{"formula": "rhombohedral Ga4Si3GeO14", "sg": "R-3m", "xc": "DFT-r2SCAN", "hole mass (harmonic mean over directions) [m_e]": 1.657, "median energy of the optical transitions [eV]": 10.93}
{"formula": "monoclinic C14H8N2", "sg": "P2_1", "case": "pressure: 3 GPa", "xc": "DFT (LDA)", "remark": "doubtful: this method may have relaxed the cell to another structure than the given one", "hole mass (harmonic mean over directions) [m_e]": 1.843}
{"formula": "triclinic Mg2As2O7", "sg": "P-1", "xc": "DFT (LDA)", "hole mass (harmonic mean over directions) [m_e]": 3.705}
{"formula": "BaZn2Si2O7", "sg": "Cmcm", "case": "+4.5% shear strain between [100] and [001]", "xc": "mTASK", "hole mass (harmonic mean over directions) [m_e]": 2.473}
{"formula": "rhombohedral C5N4", "sg": "R3c", "xc": "GLLB-SC", "remark": "doubtful", "hole mass (harmonic mean over directions) [m_e]": 5.013}
{"formula": "orthorhombic BaSr3O4", "sg": "Cmmm", "xc": "r²SCAN+rVV10", "hole mass (harmonic mean over directions) [m_e]": 1.234}
{"formula": "orthorhombic Sr2Ge", "sg": "Pnma", "case": "with the lattice vectors of Sr2Si", "xc": "DFT-PBEsol", "remark": "doubtful: the gap is so narrow that the bands may be inverted", "hole mass (harmonic mean over directions) [m_e]": 0.187}
{"formula": "rhombohedral KNaSr2Cl6", "sg": "R3", "case": "-1.6% isotropic strain within the (10-10) plane", "xc": "OFR2", "remark": "doubtful", "hole mass (harmonic mean over directions) [m_e]": 1.732}
{"formula": "hexagonal SiO2", "sg": "P6_322", "xc": "TASK", "remark": "doubtful", "hole mass (harmonic mean over directions) [m_e]": 1.667}
{"formula": "tetragonal RbLiZnTe2", "sg": "I-4m2", "xc": "EV93", "remark": "doubtful", "hole mass (harmonic mean over directions) [m_e]": 0.561}
{"formula": "rhombohedral Be2BO3H", "sg": "R-3c", "case": "-3% isotropic strain within the (0001) plane", "xc": "DFT-r2SCAN", "hole mass (harmonic mean over directions) [m_e]": 1.460, "energy relative to the unstrained cell [meV/atom]": 24.56, "mean in-plane stress, positive in tension [GPa]": -13.84}
{"formula": "BaAgN", "sg": "C2/c", "xc": "DFT-r2SCAN", "hole mass (harmonic mean over directions) [m_e]": 0.895}
{"formula": "orthorhombic MgB4", "sg": "Pnma", "case": "+3.6% (001) biaxial strain, out-of-plane dimension fixed", "xc": "DFT-PBEsol", "remark": "doubtful: the gap is so narrow that the bands may be inverted", "hole mass (harmonic mean over directions) [m_e]": 0.178}
{"formula": "monoclinic N", "sg": "C2/c", "xc": "r²SCAN+D3(BJ)", "remark": "doubtful", "hole mass (harmonic mean over directions) [m_e]": 4.510}
{"formula": "monoclinic C6H9AlF3NO", "sg": "P2_1/c", "xc": "r²SCAN+D3(BJ)", "remark": "doubtful: two programs disagree under rVV10", "hole mass (harmonic mean over directions) [m_e]": 3.619}
{"formula": "tetragonal Al4SnSiS2", "sg": "I-4", "xc": "DFT-PBEsol", "hole mass (harmonic mean over directions) [m_e]": 0.368}
{"formula": "triclinic C2H7N3Se2", "sg": "P-1", "xc": "HSE06+D3", "remark": "doubtful: two programs disagree under rVV10", "hole mass (harmonic mean over directions) [m_e]": 2.795}
{"formula": "Al7As4Sb3", "sg": "R3", "xc": "DFT-PBEsol", "hole mass (harmonic mean over directions) [m_e]": 0.212, "shear modulus (Hill average) [GPa]": 34.28, "Young's modulus (Hill average) [GPa]": 87.09, "elastic constant C11 [GPa]": 115.0, "elastic constant C12 [GPa]": 40.46}
{"formula": "Pb2GeO4", "sg": "Pnma", "case": "on the lattice of Pb2SiO4", "xc": "DFT-PBEsol", "hole mass (harmonic mean over directions) [m_e]": 1.086}
{"formula": "rhombohedral Zn3Al2S5Se", "sg": "R3", "xc": "DFT-PBEsol", "hole mass (harmonic mean over directions) [m_e]": 1.092, "median energy of the optical transitions [eV]": 6.052}
{"formula": "monoclinic C2H2N6O4", "sg": "P2_1/c", "xc": "rVV10", "remark": "doubtful", "hole mass (harmonic mean over directions) [m_e]": 6.287}
{"formula": "monoclinic Na2LaInSe4", "sg": "P2/m", "xc": "r²SCAN-L", "hole mass (harmonic mean over directions) [m_e]": 0.499}
{"formula": "orthorhombic AgC4N3", "sg": "Ima2", "case": "pressure: 4 GPa", "xc": "MS1", "remark": "doubtful", "hole mass (harmonic mean over directions) [m_e]": 2.572}
{"formula": "hexagonal BaHOBr", "sg": "P6_3mc", "xc": "DFT-r2SCAN", "remark": "doubtful: two programs disagree under PBEsol", "hole mass (harmonic mean over directions) [m_e]": 1.998}